Simulation summary

Within r²SCAN, Er2 Ru2 Sn1 (space group #15) is found to have a shear modulus of 42 GPa and a Young's modulus of 111 GPa.
Ca2Ga2O5 (space group Ima2) was studied in HSE, where its E$_f$ equals -2.46 eV atom⁻¹.
NaHgZn2InTe5 (space group P212121) was studied in HSE, where its computed E$_{gap}$ equals 1.41 eV.
YHfSb (space group P4/nmm) was studied in r²SCAN, where its shear modulus equals 47 GPa and its Young's modulus equals 119 GPa.